compound & symmetry & system & theory & remark & energy of formation [eV] \\
\hline
Bi$_{2}$RuSr & C2/m, no. 12 & neutral missing Bi atom (v$_\text{Bi}$) (8-fold site), 32-atom cell, chemical potentials of the pure elements & r²SCAN & doubtful: it includes the strain energy of another functional's geometry & 0.84 \\
ferroelectric lithium niobate & R3c, no. 161 & neutral interstitial H (H$_\text{i}$), 40-atom cell, chemical potentials of the pure elements & MACE-MPA-0 (machine-learned potential) & - & -0.92 \\